Simulation summary

When Se on the O site (Se_O) in cubic antiperovskite Ca3GeO [Pm-3m] (substitution level 1/8) is calculated with SCAN (remark: doubtful: it includes the strain energy of another functional's geometry), the substitution energy is 5.45 eV.
We ran hybrid DFT (HSE06) on Mo3Rh [Pm-3n] and found that its mean density of states in a window of roughly ±0.4 eV centred on E_F is 0.855 states/eV per atom.